Computed values

According to PBEsol, Co$_2$Na$_3$O$_6$Ti (C2/m) (remark: doubtful: the cell and its end members may not have kept one structure) has a mixing enthalpy with respect to R-3m NaCoO$_2$ and R-3m NaTiO$_2$ of 5.098 meV/atom. At the r2SCAN level, CaBi2O6 (P-31m) (+1% biaxial strain in the (0001) plane, other dimensions held) shows a computed direct band gap of 1.677 eV. According to HSEsol+SOC, Sc$_6$SiSn$_2$Te$_3$ (C2/m) (under 0.5 GPa) has a V/N of 23.9 Å³/atom. According to r2SCAN, Ta2Nb2Pt (Cm) (+3.6% uniaxial strain along [010]) has a longest Pt–neighbour distance in the first coordination sphere of 3.523 angstrom and a mean transverse strain ε$_{trans}$ of -1.269 %.